Computed values

When missing O atom with 2 F atoms added, near the boundary of amorphous Al2O3 on amorphous InGaZnO4 (z = 6.6 Å into amorphous InGaZnO4, with z = 0 at interface 2) is calculated with HISS (remark: one site in one model; includes a wider rearrangement of the stack; not checked against measurements), the −ΔE for the capture of 2 free F atoms, with q = 0 before and after capture is 9.08 eV and the total binding energy with respect to 2 isolated F atoms (positive = stable), Fermi level at the a-InGaZnO4 conduction band edge is 9.08 eV.
When an O vacancy with added 2 F near the interface of amorphous SiO2 on amorphous InGaZnO4 (0.7 Å into the amorphous InGaZnO4 from interface 2) is calculated with HISS (remark: one site in one model; not checked against measurements), the −ΔE for the capture of 2 free F atoms, with q = 0 before and after capture is 10.85 eV.
We ran DFT (r2SCAN) on missing O atom with 2 F atoms added, near the boundary of amorphous HfO2 on amorphous InGa3Zn2O8 (z = 5.8 Å into amorphous HfO2, with z = 0 at interface 1) (remark: one site in one model; a lower structure may be missing; not checked against measurements) and found that its energy required to remove 2 F as free atoms, with EF at the VBM of amorphous InGa3Zn2O8 is 5.59 eV, its total energy gain from adding 2 free F atoms, with the Fermi level in the middle of the gap of amorphous InGa3Zn2O8 is 7.30 eV and its total binding energy with respect to 2 isolated F atoms (positive = stable), Fermi level at the a-InGa3Zn2O8 conduction band edge is 9.01 eV.